Relaxed structures from a DFT study of interstitial O near the interface of Al2O3 on cation-terminated In0.5Ga0.5As(001)

They can include metastable forms and reference structures, such as a clean host or a free molecule. Learned potentials proposed many of the starting structures, and made any amorphous part.

A periodic cell (Al116As96Ga56H4In56O197, charge +2), relaxed in HSE06:
525
Lattice="11.849 11.7451 0 -11.849 11.7451 0 0.4268 0.5867 31.418" pbc="T T T"
In -5.321 5.604 0.015
In -5.472 17.147 0.037
Ga -2.735 3.115 0.078
O 7.651 10.409 0.069
O -4.027 10.533 0.097
In 0.452 11.856 0.053
Ga -2.783 14.827 0.119
Ga 2.622 3.266 0.231
Ga 8.426 8.751 0.209
Ga 2.614 15.096 0.243
In -0.42 6.575 0.265
In -0.319 18.157 0.298
In -5.713 11.776 0.44
In 6.072 11.775 0.427
Ga -8.896 9.167 0.813
Ga -2.902 9.239 0.803
Ga 2.891 9.177 0.833
O 10.66 11.547 0.955
As 4.374 16.498 1.516
As 4.308 4.634 1.567
As 7.553 13.554 1.611
As -1.605 4.69 1.656
As -4.316 7.423 1.747
As -4.22 13.508 1.68
As -1.607 16.392 1.688
As -4.514 19.013 1.748
As 1.54 7.46 1.809
As -10.174 13.334 1.808
As 1.661 13.412 1.808
As 1.629 19.157 1.772
As -1.327 10.749 1.854
As -7.405 10.603 2.013
As 4.381 10.64 2.013
As 10.356 10.829 2.419
In 0.022 3.154 3.059
In -5.94 14.95 3.11
In 5.864 15.007 3.084
Ga 3.047 6.052 3.202
Ga -2.831 12.064 3.239
In 0.036 14.913 3.158
Ga -2.971 17.77 3.228
Ga 3.14 17.805 3.237
Ga -2.965 6.049 3.259
In -5.834 8.926 3.279
In 5.9 8.93 3.257
In 0.056 9.096 3.293
Ga -8.828 12.058 3.389
Ga 2.959 12.092 3.411
Ga 8.564 12.184 3.397
In 0.219 20.661 3.363
As 1.638 4.567 4.616
As -4.219 10.501 4.635
As 1.667 16.369 4.639
As -1.566 1.736 4.664
As -4.339 4.583 4.681
As 4.294 7.549 4.74
As -1.553 7.552 4.676
As 7.451 10.457 4.743
As -7.402 13.502 4.744
As -1.555 13.548 4.733
As 4.415 13.544 4.73
As -4.346 16.349 4.692
As -1.6 19.309 4.668
As -7.488 7.577 4.753
As -10.172 10.524 4.804
As 1.649 10.522 4.788
In 0.077 6.086 6.107
In -5.812 11.953 6.144
In 0.07 17.848 6.127
In 0.016 0.264 6.193
Ga -2.966 3.178 6.196
Ga 3.016 3.192 6.165
In -5.862 6.098 6.188
In 5.955 6.106 6.168
Ga -2.892 9.046 6.153
Ga 2.983 9.053 6.238
Ga 8.93 9.056 6.189
In 0.025 12.028 6.182
In 5.904 11.989 6.218
Ga -2.941 14.946 6.2
Ga 3.006 14.961 6.193
Ga -8.817 9.041 6.256
As 1.648 1.723 7.627
As -1.535 4.64 7.601
As 4.367 4.651 7.642
As -4.27 7.594 7.626
As 1.619 7.556 7.644
As 7.552 7.59 7.629
As -7.433 10.536 7.647
As -1.55 10.525 7.628
As 10.289 10.523 7.64
As 1.646 13.478 7.644
As -1.542 16.417 7.623
As 1.63 19.315 7.649
As 4.349 10.518 7.689
As -4.274 13.445 7.651
As 7.559 13.428 7.654
As 4.379 16.406 7.656
In 0.047 3.184 9.108
Ga -2.893 6.124 9.085
Ga 3.013 6.117 9.108
In -5.862 9.051 9.124
In 0.03 9.052 9.1
In 5.972 9.059 9.131
Ga -8.825 11.999 9.103
Ga -2.897 11.985 9.121
Ga 2.992 12.009 9.135
Ga 8.938 11.984 9.136
In -5.871 14.932 9.104
In 0.047 14.943 9.113
In 5.979 14.937 9.119
Ga -2.897 17.884 9.097
Ga 3.018 17.866 9.12
In 0.039 20.798 9.111
As -4.255 4.673 10.559
As 1.631 4.677 10.565
As -1.532 7.567 10.579
As 4.391 7.559 10.58
As -10.217 10.537 10.551
As -4.263 10.515 10.582
As 1.614 10.529 10.566
As 7.579 10.513 10.59
As -7.466 13.475 10.568
As -1.528 13.458 10.583
As 4.382 13.475 10.579
As 10.321 13.451 10.585
As -4.264 16.421 10.553
As 1.632 16.43 10.573
As -1.535 19.325 10.585
As 4.397 19.312 10.581
Ga 3.007 3.217 12.009
Ga -2.911 9.023 12.044
Ga 2.983 9.033 11.988
In -5.825 12.038 12.028
In 6.022 12.04 12.038
Ga -2.884 14.968 12.022
Ga 3.008 14.967 12.014
Ga 8.969 14.964 12.029
Ga 2.986 20.783 11.987
In 0.073 6.136 12.089
In 6.024 6.135 12.078
Ga 8.939 9.03 12.053
In 0.057 11.993 12.084
In 11.916 11.99 12.08
In 0.07 17.887 12.094
In 6.027 17.881 12.077
As -7.472 10.51 13.366
As 4.379 10.503 13.368
As 1.633 1.806 13.49
As -1.502 4.639 13.548
As 4.398 4.65 13.487
As -1.557 10.481 13.502
As 10.298 10.486 13.505
As -4.246 13.545 13.49
As 1.633 13.55 13.49
As 7.607 13.541 13.497
As -1.508 16.389 13.546
As 4.4 16.399 13.489
As -4.219 7.572 13.585
As 1.647 7.632 13.557
As -4.22 19.317 13.585
As 1.645 19.385 13.557
Ga -8.79 12.017 14.774
Ga 3.06 12.014 14.77
Ga 3.046 6.117 14.948
In -5.877 9.14 14.891
In 5.977 9.141 14.896
Ga -2.878 12.036 14.9
Ga 8.979 12.036 14.912
Ga 3.044 17.867 14.944
In -5.889 14.944 15.002
In 5.961 14.944 15.003
In 0.076 3.224 15.1
Ga -2.839 6.059 15.078
In -0.05 9 15.059
In 0.072 14.97 15.093
Ga -2.843 17.806 15.08
In -0.051 20.749 15.065
As -10.27 10.712 16.228
As 1.584 10.705 16.222
As -4.412 10.763 16.311
As 7.445 10.758 16.322
As -7.338 13.223 16.337
As 4.513 13.218 16.334
As 4.499 7.568 16.381
As 4.49 19.318 16.38
As 1.757 4.702 16.495
As -1.488 13.347 16.483
As 10.368 13.347 16.495
As -4.225 16.29 16.532
As 7.628 16.286 16.529
As 1.755 16.447 16.487
As -1.464 7.444 16.676
As -1.468 19.191 16.679
Ga 2.898 9.06 17.41
Ga 2.888 20.807 17.414
Ga -3.093 9.115 17.495
Ga 8.759 9.114 17.519
Ga -8.764 14.662 17.642
Ga 3.082 14.659 17.631
In -5.436 6.458 17.788
In 6.416 6.462 17.804
In 0.418 0.52 18.029
In 0.415 12.263 18.008
Ga -2.983 14.574 18.004
Ga 8.871 14.576 18.01
O 1.539 8.002 18.163
O 1.522 19.753 18.164
In 0.49 6.202 18.299
In -5.752 12.145 18.284
In 6.103 12.145 18.288
In 0.484 17.945 18.288
O -4.469 8.168 18.389
O 7.386 8.166 18.416
O 1.638 2.135 18.597
O 1.63 13.881 18.583
O -3.996 13.246 18.93
O 7.864 13.241 18.935
O 4.355 15.084 18.941
H -2.211 3.729 19.022
O -7.492 15.09 18.953
H -2.209 15.466 19.017
O -9.018 10.026 19.089
O 2.845 10.022 19.087
O -3.077 10.161 19.118
O 8.776 10.159 19.144
O 3.424 6.041 19.52
O 3.411 17.776 19.504
Al 1.385 8.986 19.595
O -7.481 12.459 19.6
O 4.369 12.456 19.597
Al 1.367 20.735 19.598
O -6.096 10.266 19.67
O 5.758 10.267 19.685
O 0.766 4.648 19.763
Al 4.617 4.848 19.796
Al -4.608 9.305 19.754
Al 7.245 9.308 19.779
O -0.306 9.359 19.846
O 0.752 16.393 19.754
Al 4.612 16.589 19.782
O -5.741 17.585 19.797
O 6.101 17.581 19.779
O -0.185 11.785 19.926
O 11.675 11.783 19.949
O -0.325 21.103 19.862
Al 1.193 2.981 20.078
Al -1.631 10.648 20.12
Al 10.219 10.658 20.145
Al -7.783 10.8 20.136
Al 4.07 10.798 20.139
Al 1.185 14.725 20.064
O -0.016 6.981 20.467
O -0.031 18.729 20.478
Al -7.437 14.005 20.579
Al 4.411 14.004 20.57
Al -3.8 13.234 20.75
O -0.341 2.521 20.816
Al 8.058 13.229 20.756
O -0.345 14.262 20.813
O -5.536 13.966 20.908
O 6.317 13.953 20.905
O 2.305 20.076 20.945
Al 3.151 6.831 20.999
O 2.314 8.334 20.952
Al 3.142 18.572 20.981
O 2.644 2.958 21.095
O -2.24 12.248 21.112
O 9.617 12.253 21.127
O 2.638 14.697 21.079
Al 0.511 5.538 21.245
O -4.613 8.219 21.191
O 7.237 8.229 21.224
Al 0.505 17.282 21.235
Al -5.603 6.718 21.343
Al -0.796 8.359 21.336
Al 6.248 6.725 21.359
O -2.216 9.55 21.406
O -7.044 15.787 21.383
O 4.802 15.776 21.365
Al -0.808 20.108 21.353
O -3.24 14.859 21.494
O 8.612 14.856 21.495
O -2.222 21.324 21.455
Al -0.39 12.599 21.607
Al 11.465 12.612 21.632
O -8.62 10.64 21.788
O 3.23 10.642 21.791
Al -1.507 3.305 21.934
O -4.461 11.95 21.929
O 7.395 11.941 21.936
Al -1.511 15.044 21.929
Al 6.757 15.445 21.897
Al -5.094 15.451 21.907
O 2.174 5.685 21.994
O 4.606 6.957 21.993
O 2.169 17.425 21.982
O 4.6 18.686 21.968
O -0.833 4.926 22.23
O -7.5 12.959 22.171
O 4.346 12.961 22.169
O -0.84 16.668 22.221
O 6.985 17.194 22.342
Al 3.124 4.109 22.437
O -10.557 12.689 22.383
O 1.283 12.686 22.37
Al 3.115 15.842 22.421
O -4.859 17.204 22.36
O -1.905 7.405 22.468
Al -3.309 8.563 22.485
Al 8.531 8.578 22.528
O 0.388 9.065 22.521
Al 2.202 9.271 22.461
O -1.922 19.156 22.482
O 0.386 20.806 22.53
Al 2.203 21.012 22.455
Al -5.819 12.861 22.604
Al 6.03 12.859 22.593
Al -2.825 11.506 22.799
Al 9.033 11.493 22.811
Al -8.934 12.125 22.811
Al 2.908 12.13 22.803
O -0.941 11.458 23.016
O 10.915 11.459 23.038
O -0.793 2.334 23.241
O -0.801 14.088 23.245
O -5.274 14.463 23.359
O 6.574 14.459 23.351
Al -1.505 6.049 23.486
Al -1.506 17.785 23.472
O 1.664 3.768 23.611
O 2.934 8.127 23.631
O 1.648 15.508 23.591
O 2.942 19.865 23.611
O 4.214 4.801 23.689
O -3.25 9.971 23.657
O 8.593 9.98 23.714
O 4.206 16.519 23.672
Al 1.087 2.083 23.779
Al 3.864 6.599 23.789
O -4.197 7.696 23.832
Al 0.005 10.243 23.801
Al 1.068 13.825 23.766
Al 3.86 18.324 23.761
Al 0.014 21.985 23.812
O 7.646 7.709 23.881
Al -4.485 5.987 24.019
O -2.966 12.917 23.955
O 8.891 12.914 23.959
Al -4.473 17.739 24.032
O 1.838 10.357 24.053
O 1.847 22.095 24.053
O -2.83 5.182 24.234
O -2.825 16.936 24.245
O -9.006 13.054 24.349
O 2.828 13.059 24.341
O -0.03 6.381 24.431
O -5.642 12.231 24.377
O 6.211 12.231 24.375
O -0.044 18.126 24.428
Al -4.469 13.535 24.594
Al 7.386 13.538 24.582
Al 1.244 5.127 24.723
Al 1.232 16.869 24.699
O 5.317 18.551 24.728
O 5.302 6.834 24.784
Al -1.494 13.438 24.889
Al 10.361 13.434 24.893
Al -3.615 8.949 25.085
Al 2.454 9.015 25.083
Al 8.237 8.954 25.147
Al 2.467 20.744 25.068
O 0.286 1.491 25.231
O -0.767 9.57 25.228
O 0.282 13.223 25.222
Al -6.762 16.492 25.241
Al 5.093 16.468 25.215
O 6.861 16.548 25.233
O 2.681 17.697 25.222
O -0.777 21.306 25.232
O 2.692 5.952 25.262
O -4.99 16.575 25.252
O -5.442 9.567 25.394
O -2.313 7.568 25.538
O 6.414 9.585 25.485
O -2.319 19.32 25.588
Al -3.266 4.141 25.705
Al -0.382 7.791 25.689
Al -3.265 15.894 25.71
Al -0.374 19.531 25.692
O -1.576 3.361 25.773
Al -5.736 11.247 25.847
Al 6.09 11.279 25.849
O -1.572 15.114 25.78
Al -6.389 8.166 25.869
Al 5.45 8.182 25.927
Al -8.11 13.265 25.863
Al 3.705 13.284 25.86
O 4.644 14.84 25.954
O -7.194 14.851 25.956
O -3.978 14.279 26.063
O 7.865 14.259 26.067
O 1.313 8.339 26.207
O 3.787 8.829 26.203
O 1.316 20.079 26.187
O 3.797 20.527 26.183
O 1.074 4.344 26.313
O 9.789 12.237 26.289
O -2.048 12.255 26.274
O 1.069 16.09 26.291
O -7.227 11.866 26.543
O 4.604 11.9 26.548
O -3.19 9.705 26.678
Al -1.505 10.515 26.687
Al 10.369 10.513 26.695
Al 0.776 1.091 26.838
O 8.687 9.677 26.779
Al 0.769 12.819 26.828
O 4.594 5.432 26.936
O 4.586 17.162 26.891
Al 2.67 5.152 27.006
Al -2.403 6.648 27.037
O -0.639 6.598 27.039
Al 2.672 16.895 26.961
O -0.615 18.329 27.048
O 0.308 22.946 27.01
Al -0.395 3.685 27.075
O -5.213 7.492 27.065
O 0.297 11.198 27.052
O -9.414 13.282 27.106
O 2.413 13.301 27.108
Al -0.38 15.421 27.071
Al -2.368 18.369 27.057
O 6.656 7.535 27.154
O -4.863 12.067 27.2
O 6.946 12.052 27.238
O -3.054 5.032 27.254
O -3.069 16.788 27.263
Al -3.344 13.021 27.351
Al 8.483 12.999 27.364
Al 2.667 8.164 27.589
Al 2.685 19.873 27.561
Al -6.943 15.465 27.712
Al 4.874 15.493 27.706
O -0.286 2.09 27.868
O -0.264 13.835 27.866
O 2.015 18.233 27.948
O 2.014 6.509 27.996
Al -4.137 8.833 28.013
Al 5.657 6.367 28.149
Al 7.838 8.729 28.105
Al 5.666 18.107 28.111
O 3.158 3.863 28.193
O -0.963 9.466 28.205
O 3.117 15.63 28.178
O -0.885 21.177 28.199
Al -6.396 12.183 28.331
Al 5.394 12.291 28.331
Al 0.339 6.24 28.425
O -2.919 7.457 28.448
O 4.291 7.717 28.379
O 6.323 16.384 28.439
Al 0.378 17.941 28.415
O 4.244 19.353 28.384
O -5.678 9.716 28.474
O -6.89 13.899 28.451
O 4.899 13.961 28.493
O -2.986 14.408 28.526
O 8.848 14.382 28.532
O -5.525 16.384 28.47
O -2.809 19.161 28.517
Al 0.407 10.45 28.61
O 2.06 21.316 28.628
Al 0.469 22.198 28.561
O -0.064 4.536 28.659
O 2.016 9.578 28.672
Al -8.717 13.769 28.716
Al 3.067 13.805 28.737
Al -3.793 15.948 28.715
Al 8.055 15.948 28.703
O -0.07 16.259 28.67
O 6.486 9.714 28.824
O 9.164 11.993 28.842
O -2.607 12.052 28.818
O -8.097 11.962 29.144
O 3.728 11.972 29.116
Al 10.506 13.142 29.198
Al -1.296 13.181 29.201
Al -1.794 8.472 29.44
Al -6.574 8.576 29.423
Al 5.316 8.588 29.515
O -3.33 9.497 29.497
Al -1.576 20.143 29.464
Al 7.857 11.035 29.638
O -0.045 23.543 29.634
O -0.336 7.202 29.669
O 8.726 9.426 29.679
Al -8.736 10.493 29.718
Al 3.073 10.531 29.74
Al -3.794 11.135 29.74
O -0.078 11.806 29.704
O -0.201 18.928 29.694
O -5.626 7.102 29.751
O 6.188 7.059 29.81
O -5.319 12.067 29.815
O 6.463 12.157 29.805
O 1.752 2.196 29.852
O 1.731 13.944 29.925
Al 0.611 3.557 29.986
Al 0.61 15.306 30.026
O -3.531 4.705 30.439
O -0.969 2.699 30.517
O -3.558 16.428 30.46
O -7.599 9.405 30.563
O 4.234 9.445 30.574
O -0.972 14.437 30.563
H -7.734 14.976 30.683
H 4.086 15.094 30.662
O 1.46 4.625 31.082
O 1.427 16.456 31.083
O -1.392 8.757 31.185
O -9.678 10.748 31.189
O 2.157 10.806 31.214
In -10.792 12.492 31.292
O -1.314 20.424 31.284
